Simulation summary

RbSO2F in P21/m
functional: DFT-PBEsol
remark: doubtful: the result may have an error that comes from the set-up or the analysis
electron effective mass: 1.66 electron masses

ordered Bi₂S₁.₅Te₁.₅ in C2/m, #12
functional: r2SCAN+rVV10
density: 6.946 g/cm³
mean distance to the nearest neighbour: 2.853 Å
lattice constant a: 20.93 Å
lattice constant b: 4.197 Å
lattice constant c: 7.173 Å
β of the conventional cell: 93.97 °

CdZn₂O₃ in P3m1, #156
functional: MACE-MPA-0 (machine-learned potential)
shear modulus (Hill average): 29.39 GPa
Young's modulus (Hill average): 80.99 GPa
elastic constant C11: 147.9 GPa
elastic constant C12: 86.59 GPa
elastic constant C13: 85.24 GPa
elastic constant C33: 189.0 GPa

TiW₂ in Fmmm, #69
functional: rev-vdW-DF2
volume: 15.9 Å³ per atom

YBiTeSe in R3m
functional: SevenNet-l3i5 (machine-learned potential)
lowest optical phonon at the zone centre (negative if imaginary): 24.21 cm⁻¹

SnGeSb4Te8, sheet, -0.8% uniaxial strain in its plane, at right angles to a shortest lattice vector
functional: DFT-PBE
remark: doubtful
ionization energy: 5.05 eV

LuLaTe₆, nanosheet, isotropic in-plane strain of -1.2%
functional: DFT-PBE
work function: 5.09 eV

PbSnSSe in Pmm2, #25
functional: DFT-PBEsol
longest distance from Se to its first shell of neighbours: 3.016 Å